First-principles data

- SiHCl3 adsorbed on fluorinated α-Al2O3(0001), with 15.3 bridging F per nm², coverage 0.73 per nm², intact: r2SCAN+rVV10 minimum nonbonded Cl(ads)···F(surf) distance 3.24 Å, largest-magnitude change in Si-H bond length on adsorption (signed) 0.000 Å, largest-magnitude change in Si-Cl bond length on adsorption (signed) 0.000 Å